DFT results

Within SevenNet-l3i5 (machine-learned potential), Hf substituting for Ta in Ti2TaSi6 in C222 (1 in 4) is found to have a substitution energy E_sub of -0.1 eV. Bi substituting for Sb in RbGaSbH in P3m1 (1 in 9) was studied in hybrid DFT (HSE06) (remark: doubtful: it includes the strain energy of another functional's geometry), where its substitution energy E_sub equals 0.3 eV. Mg3ZnC4N8 in C2 was studied in hybrid DFT (HSE06), where its calculated band gap equals 5.2 eV. Within DFT-PBEsol, a neutral aluminum-site vacancy (V_Al) in La6Al2O in Fm-3m (36-atom cell, from the pure elements) (remark: doubtful) is found to have an E_f of 2.5 eV. Within hybrid DFT (HSE06), a (010) slab of Cs2PdTe2 in Immm (8.2 Å film) is found to have an avg. NN distance rNN of 3.027 Å, a vertical distance between the film's topmost and bottommost nuclei of 6.948 Å and a closest atom–atom distance of 2.664 Å. Mg2Cd2AsSe2I in P1 was studied in hybrid DFT (HSE06), where its average volume per atom equals 30 Å3/atom. Within DFT (r2SCAN), gallium substituting for cobalt (Ga_Co) (next to 4 Al, 4 Co and 4 Ta) in Ta2Co3Al3 in P-4m2 (1 in 12) (remark: doubtful: it includes the strain energy of another functional's geometry) is found to have a substitution energy E_sub of -0.8 eV. Within DFT-PBEsol, MgHg2ZnSe4 in I-42m is found to have a bulk elastic modulus of 53 GPa. Within r²SCAN+SOC, a (111) slab of Fr2TaCl6 in Fm-3m (6.0 Å film) is found to have a workfunction of 3.2 eV. Within rVV10, antimony substituting for germanium (Sb_Ge) in Mn2Ni3Ge in R-3m (1 in 4) is found to have a mean density of states in a window of roughly ±0.4 eV centred on EF of 0.713 states/eV per atom, a DOS spin polarization near EF of -27.64 %, a net spin magnetisation per cell of 33.38 μ_B and a largest local spin magnetic moment μ_spin of 3.548 μ_B. Within DFT (r2SCAN), a neutral arsenic self-interstitial (As_i) in Sc4As3S in Cmmm (32-atom cell, from the pure elements) is found to have an E_f of 4.0 eV. A slab cut parallel to the (001) plane of BaCaSn (about 10 Å thick) was studied in hybrid DFT (HSE06), where its electron affinity (EA) equals 1.9 eV.